Within r2SCAN+rVV10, a vertical HfSeS/PtSeS heterostructure of monolayers is found to have an interlayer binding energy per unit area of 14.3 meV Å⁻², a vdW gap width of 3.28 Å and an interfacial dipole of -0.0367 eV.
a vertical MoO₃/ZnPS₃ heterostructure of monolayers was studied in r2SCAN+rVV10 (remark: unreliable, as it has next to no gap), where its interlayer binding energy per unit area equals 9.45 meV Å⁻², its vdW gap width equals 3.04 Å and its interfacial dipole equals 0.365 eV.